Computed values

* tetragonal Au$_4$Ba$_2$GaGe$_3$ (space group P$\bar{4}$m2): DFT (LDA) (remark: doubtful: it includes the strain energy of another functional's geometry) ΔE$_f$ -0.59 eV/atom